Task: estimate the r²SCAN result for Fr2AlTe3O12 (R-3m).
Answer: principal component of the electric field gradient at the francium site 2.52 ×10²¹ V/m², Fr quadrupolar asymmetry parameter ηQ 0.00, principal component of the electric field gradient at the aluminum site -0.46 ×10²¹ V/m², Al quadrupolar asymmetry parameter ηQ 0.00, Al quadrupolar coupling constant CQ (absolute value) 1.63 MHz and position of the highest-frequency peak in the aluminum NQR spectrum 0.489 MHz

Q: What does r²SCAN give for LaGdO2 (R-3m) (remark: metallic, and in good metals electrons carry most of the heat)?
A: The K/G is 1.54, the longitudinal wave velocity is 5.20 km s⁻¹, the transverse wave speed cT is 3.07 km s⁻¹, the mean sound speed is 3.40 km s⁻¹, the Debye temperature θD is 402 K and the κ_min is 1.0 W/m-K.

Task: estimate the r²SCAN result for Mg2HfO4 (C2/m).
Answer: mean Mg Bader volume 4.9 Å³, mean Hf Bader volume 10.3 Å³ and mean O Bader volume 17.3 Å³

Q: What does r²SCAN+rVV10 give for CaN2F2 (C2/m)?
A: The volume per atom is 16.6 Å³/atom.